compound; symmetry; system; theory; remark; result; measured
TiC-gated stack of 2.1-nm-thick HfO2 on 0.7-nm-thick SiO2 with 2 N at the second atomic plane and with 3 of the O-plane sites and 4 of the contact-plane sites left empty; -; -; PBE; -; work of separation 9.17 J/m²; -
LaCuPb; P63/mmc, hexagonal; -; r²SCAN; -; "density 8.76 g/cm³; energy above competing phases 33 meV/atom; cohesive energy 4.08 eV/atom; states at Fermi level 0.16 per eV per atom"; -
Ca3PBrCl2; P4/mmm; -; r²SCAN; -; magnetic moment 0.00 μB/atom; -
rammelsbergite (nickel diarsenide); -; -; r2SCAN+rVV10; -; "density 7.17 g/cm³; energy above competing phases -60 meV/atom; cohesive energy 3.98 eV/atom; states at Fermi level 0.38 per eV per atom"; density 7.1 g/cm³ (rammelsbergite)
BaPbP; P4/nmm; (111) surface; r²SCAN; -; work function 3.35 eV; -
Ti3Nb2Ge3; P63/mcm; -; LDA; -; "density 7.10 g/cm³; states at Fermi level 0.76 per eV per atom"; -
Ge, doped with 10^20.3 cm⁻³ Ga, grown at 900 °C; -; -; our DFT code (r2SCAN); -; "acceptor level 0.00847 eV; log10 of the solubility per cm³ 20.94"; -
Si: the Si(001) surface with 1 B, 2 P and 2 H added, and 2 Si removed, structure c53857; -; -; our DFT code (PBEsol); -; energy from the start -0.41 eV; -
B2SeS; C2/m, monoclinic; -; HSE06; -; calculated band gap 2.76 eV; -
Ca4Bi2Se; Cc, monoclinic; -; r2SCAN+rVV10; -; "density 5.25 g/cm³; energy above competing phases 37 meV/atom; cohesive energy 3.76 eV/atom"; -
NbCoP; Pnma, orthorhombic; -; r²SCAN; -; "largest atomic moment 0.74 μB; magnetisation 0.23 T; size of the spin polarisation at Fermi level 17 %; lead of parallel spins over the best other order 20 meV per magnetic atom"; -
(110) ScGaN2 surface; Pmc21, orthorhombic; -; HSE06, with the vacuum from r2SCAN; -; "ionisation energy by HSE06 5.27 eV; electron affinity by HSE06 1.61 eV"; -
ZnO, doped with 10^15.9 cm⁻³ Na, grown at 900 °C with anion share 1 and 10^0 bar of hydrogen; -; -; VASP (PBEsol); hydrogen from H2 or its compound with the anion, whichever gives it the lower chemical potential; "Fermi level at 300 K 0.255 eV; acceptor level 0.234 eV; log10 of the solubility per cm³ 20.43; supersaturation -1.32 eV"; -
Co2PtCu; R-3m; (0001) surface; RPBE; -; "adsorption energy of C by RPBE 3.48 eV; adsorption energy of CH3 by RPBE 0.83 eV; adsorption energy of C less that of CH3 by RPBE 2.65 eV"; -
(111) ScMoRu2 surface; Fm-3m, cubic; -; r2SCAN+rVV10; -; surface energy 2.53 J/m2; -
CoBrCl; Pmm2, orthorhombic; -; r2SCAN+rVV10; -; volume 25.4 Å³/atom; -
NV⁻ in diamond with back Si at (+0.5, +0.5, 0)% strain, 0.555% ¹³C and 10% ²⁹Si; -; -; r2SCAN hyperfine tensors; -; nuclear memories per centre 0.313; -
Rh2Sb; Pnma, orthorhombic; -; r²SCAN; -; "density 11.28 g/cm³; cohesive energy 4.85 eV/atom; states at Fermi level 0.62 per eV per atom"; -
Na2SiS3; Cmc21, orthorhombic; -; r2SCAN+rVV10; -; magnetic moment 0.00 μB/atom; -
Cd3Zn2S5; C2, monoclinic; -; HSE06; -; calculated band gap 2.52 eV; -
CuBe2GaTe4; I-42m, tetragonal; -; HSE06+D3; -; volume 23.7 Å³/atom; -
(100) B1 strontium sulphide surface; -; -; r²SCAN; -; surface energy 0.46 J/m2; -
10 nm Ga28In8N36 film with Ba–O defect complexes; -; -; VASP (PBE+U); -; "level above the valence edge 0.6253 eV; log10 of the SRH lifetime -4.75 s; log10 of the internal quantum efficiency at 10 A/cm² 1.93 %"; -
LaPb2; I41/amd, tetragonal; -; r²SCAN; -; formation energy -0.66 eV/atom; LaPb2 (phase not stated): formation enthalpy -180.8 kJ/mol (direct isoperibol calorimetry)